α-cristobalite SiO2(101) surface with 4.9 single silanol groups per nm², band of the bend of SH bonded to Hf (mixed with the bend of OH bonded to Hf and Si; one mode per cell) at the reacting site after the step O-Hf(OMe)3* + H2S → O-Hf(OMe)2(SH)* + MeOH (earlier: Hf(OMe)4 monomer binds at O-H and loses OMe as MeOH), 1.6 nm² cell / r²SCAN+rVV10 (remark: not checked against measurements; the product may have lower forms; less sure, as it couples to atoms that were held) / infrared intensity (per cell, field normal to the surface) 5.4 km/mol